With HSE06 hybrid DFT, we obtain for ordered Cd0.75Hg0.25Te (R3m) ([1-100] axis strained by +2.25%, remaining dimensions unchanged) a calculated band gap E_g of 0.80 eV. As measured, Cd0.75Hg0.25Te (alloy, F-43m) has an optical gap of 1.15 eV (film, electrodeposited as x = 0.72, annealed at 300 C with Hg loss, optical absorption).
With MS2, we obtain for Ba6Se3TeS2 (C2/m) (remark: doubtful: it includes the strain energy of another functional's geometry) a mixing enthalpy with respect to P4/mmm Ba2SeTe and P4/mmm Ba2SeS of 2.071 meV per atom.